DFT results

crystal & symmetry & system & functional & remark & result \\
\hline
beta1-Cu3Al & Fm-3m & +1% uniaxial strain along [001] & DFT (PBEsol) & doubtful: the k-mesh, or the interpolation on it, may be too coarse & energy relative to the unstrained cell 0.419 meV/atom; uniaxial stress, positive in tension 0.644 GPa \\
Ba2SrCaS4 & P2/m & +2.25% uniaxial strain along [100] & r2SCAN meta-GGA & without LO-TO splitting & highest zone-center phonon 249 cm-1 \\
GeV$_2$S$_4$Se$_2$ & P$\bar{3}$m1, No. 164 & - & HSE06 hybrid DFT & doubtful & calculated band gap 0.26 eV \\
ordered Hf$_{0.5}$Ti$_{0.5}$SiS$_4$ & I$\bar{4}$m2, No. 119 & -2.25% uniaxial strain along [100], other dimensions held & DFT (PBEsol) & doubtful & mean electronic relative permittivity 11.27; long-wavelength refractive index (mean over directions) 3.356 \\
ordered GaP$_{0.25}$Sb$_{0.75}$ & P$\bar{4}$m2, No. 115 & - & DFT (PBEsol) & - & formation energy -0.14 eV/atom \\
Ta$_2$RuCu intermetallic & Cmmm, No. 65 & - & HSE06 hybrid DFT & - & calculated band gap 0.00 eV \\
In$_2$Al$_2$P$_3$Bi & Amm2, No. 38 & - & DFT-LDA & - & volume 24.8 Å³/atom \\
ordered Sr$_{0.25}$Ca$_{0.75}$S & P4/mmm, No. 123 & - & DFT-LDA & - & volume 22.8 Å³/atom \\